DFT results

MoCoP (P-62m); r2SCAN meta-GGA; unscreened plasma energy of free electrons 2.12 eV; lowest plasmon 23.94 eV; sunlight absorbed by an opaque piece 44 %; daylight through a 10 nm film 19 %; width of hyperbolic range 0.00 eV; mean interband ε2 from 800 to 2500 nm 41
Sr4CaYCu4Ga2O14 (C2); r2SCAN meta-GGA; log moment slope with log volume 1.27; hydrostatic bulk modulus 125 GPa
Sc6NiSe2 (P-62m); r2SCAN meta-GGA; shear modulus 41.8 GPa; Young's modulus 107 GPa; Poisson ratio 0.28; density 4.58 g/cm³; hydrostatic bulk modulus 81.0 GPa; universal anisotropy index 0.80
Y2Ni3Al5 (Cmc2_1); r2SCAN meta-GGA; states at the Fermi level per eV per atom of its element (Y 4d) 0.61; states at the Fermi level per eV per atom of its element (Ni 3d) 0.36; states at the Fermi level per eV per atom of its element (Al 3p) 0.33